First-principles data

Within PBEsol, ZnCd3S3Se (space group No. 6) (remark: doubtful) is found to have a mean electronic relative permittivity of 6.598 and a long-wavelength refractive index (mean over directions) of 2.569.